DFT results

Q: What does MACE-MPA-0 (machine-learned potential) give for an Al atom occupying a Si lattice site (next to 2 Co and 2 Ni) in NiCo3Si8 (P-1, triclinic) (1 in every 24 substituted)?
A: The substitution energy is -0.2 eV.

Task: estimate the LDA result for a substitutional Ag impurity in face-centered cubic gold (1 in every 27 substituted) (remark: doubtful: it includes the strain energy of another functional's geometry).
Answer: substitution energy -0.1 eV

Q: What does PET-OMat-S (machine-learned potential) give for an In atom occupying a Hf lattice site in SnHfO4 (P-42_1m, tetragonal) (1 in every 4 substituted)?
A: The substitution energy is 7.6 eV.

Q: What does r²SCAN+rVV10 give for In substituting for Ge (site 6 of 11) in Ge11Si3 (P1) (1 in 22) (remark: doubtful)?
A: The substitution energy is 0.7 eV.

Task: estimate the SevenNet-0 (machine-learned potential) result for a Ge atom occupying a Ga lattice site in GaInSc2O6 (R3, rhombohedral) (1 in every 4 substituted).
Answer: substitution energy 1.1 eV

Task: estimate the SevenNet-l3i5 (machine-learned potential) result for a S atom occupying a N lattice site in In2NAs (P3m1, trigonal) (1 in every 9 substituted).
Answer: substitution energy -2.0 eV

Task: estimate the PET-MAD-S 1.6 (machine-learned potential) result for a Ge atom occupying an In lattice site (next to 4 As) in AlIn2As2Sb (Imm2, orthorhombic) (1 in every 10 substituted).
Answer: substitution energy 0.9 eV

Q: What does r2SCAN give for As substituting for S (site 1 of 3) in Cd4ZnS3Se2 (Cm) (1 in 9)?
A: The substitution energy is 2.5 eV.

Q: What does r2SCAN give for a C atom occupying a N lattice site (next to 6 Ta) in WTaN2 (Pmm2, orthorhombic) (1 in every 12 substituted)?
A: The substitution energy is 0.5 eV.

Task: estimate the LDA result for an In atom occupying a Si lattice site (next to 3 Hf, 2 Si and 4 Zr) in ordered Zr0.5Hf0.5Si (P2_1/m, monoclinic) (1 in every 16 substituted) (remark: doubtful: it includes the strain energy of another functional's geometry).
Answer: substitution energy 2.1 eV

Q: What does optB88-vdW give for a Mg atom occupying an Y lattice site (site 3 of 3) in InSc2Y3N6 (P3m1, trigonal) (1 in every 9 substituted) (remark: doubtful: it includes the strain energy of another functional's geometry)?
A: The substitution energy is 2.9 eV.

Q: What does r²SCAN+D4 give for a N atom occupying an O lattice site in orthorhombic mercury monoxide (1 in every 16 substituted) (remark: doubtful: it includes the strain energy of another functional's geometry)?
A: The substitution energy is 3.6 eV.

Task: estimate the PET-OMat-S (machine-learned potential) result for Sb substituting for Si in SiGe11 (P3m1) (1 in 4).
Answer: substitution energy 0.4 eV

Q: What does MACE-MPA-0 (machine-learned potential) give for Bi substituting for Sn in SnWTe4 (P-6m2) (1 in 4) (remark: doubtful: it includes the strain energy of another functional's geometry)?
A: The substitution energy is 0.1 eV.

Q: What does MACE-MPA-0 (machine-learned potential) give for a Sb atom occupying a S lattice site (next to 2 In and 1 Sn) in stannum indium sulfide (R3m, rhombohedral) (1 in every 16 substituted)?
A: The substitution energy is 1.4 eV.

Task: estimate the TPSS result for a Cd atom occupying an Al lattice site in AlIn2Sb3 (I-4m2, tetragonal) (1 in every 5 substituted) (remark: doubtful: it includes the strain energy of another functional's geometry).
Answer: substitution energy 0.5 eV

Q: What does PBEsol give for a Bi atom occupying a W lattice site in W2NbCN2 (P-6m2, hexagonal) (at a (0001) biaxial strain of -2.4% (ordered structure's axes), site fraction 1/8)?
A: The substitution energy is 7.8 eV.

Task: estimate the LDA result for a Ge atom occupying a Si lattice site in FeSi-type ruthenium monosilicide (P2_13, cubic) (1 in every 16 substituted) (remark: doubtful: it includes the strain energy of another functional's geometry).
Answer: substitution energy 0.8 eV

Q: What does LDA give for a Se atom occupying an As lattice site (site 1 of 4) in ordered InP0.2As0.8 (Cm, monoclinic) (1 in every 12 substituted) (remark: doubtful: it includes the strain energy of another functional's geometry)?
A: The substitution energy is -0.2 eV.

Q: What does PET-OMat-S (machine-learned potential) give for a Zn atom occupying a Ga lattice site in gallium mononitride (Cmc2_1, orthorhombic) (-1.2% biaxial strain in the (11-20) plane, 1/16 doping)?
A: The substitution energy is 1.7 eV.

Task: estimate the PBEsol result for N substituting for S in rock-salt ScS (Fm-3m) (1 in 16).
Answer: substitution energy 0.4 eV

Q: What does r2SCAN give for a Mg atom occupying an Ag lattice site in AgCo (R-3m, rhombohedral) (1 in every 16 substituted) (remark: doubtful: it includes the strain energy of another functional's geometry)?
A: The substitution energy is -1.0 eV.

Q: What does PET-OMat-S (machine-learned potential) give for a C atom occupying a Ge lattice site (next to 2 Si and 2 Sn) in SnSi2Ge3 (Cm, monoclinic) (+2.4% biaxial strain in the (001) plane, 1/15 doping)?
A: The substitution energy is 1.8 eV.

Task: estimate the LDA result for an O atom occupying a N lattice site in w-boron nitride (1 in every 18 substituted).
Answer: substitution energy 2.9 eV

Task: estimate the rev-vdW-DF2 result for a Ta atom occupying a Mo lattice site (site 1 of 3) in ordered W0.25Mo0.75Se2 (Pmm2, orthorhombic) (1 in every 6 substituted).
Answer: substitution energy -0.3 eV

Q: What does SevenNet-l3i5 (machine-learned potential) give for As substituting for Si (site 3 of 10) in Ge2Si5 (R3m) (1 in 30)?
A: The substitution energy is 0.4 eV.

Q: What does PET-OMat-S (machine-learned potential) give for a vanadium atom occupying a Ti lattice site in TiHfC (Cmmm, orthorhombic) (1 in every 8 substituted)?
A: The substitution energy is 0.2 eV.

Q: What does rev-vdW-DF2 give for a S atom occupying a Te lattice site in 2H-tungsten(IV) telluride (1 in every 16 substituted)?
A: The substitution energy is -1.2 eV.

Q: What does r2SCAN give for an As atom occupying a Si lattice site in Li15Si4 (I-43d, cubic) (1 in every 8 substituted) (remark: doubtful: it includes the strain energy of another functional's geometry)?
A: The substitution energy is -2.4 eV.

Task: estimate the SCAN result for a Ta atom occupying a Sr lattice site in strontium digallide (P6/mmm, hexagonal) (1 in every 8 substituted) (remark: doubtful: it includes the strain energy of another functional's geometry).
Answer: substitution energy 4.3 eV

Task: estimate the PBEsol result for a Si atom occupying a P lattice site in In4N3P (P-43m, cubic) (1 in every 4 substituted).
Answer: substitution energy 2.3 eV

Task: estimate the PBE result for a Cd atom occupying an In lattice site (site 4 of 4) in ordered InP0.75As0.25 (R3m, rhombohedral) (1 in every 16 substituted).
Answer: substitution energy 0.9 eV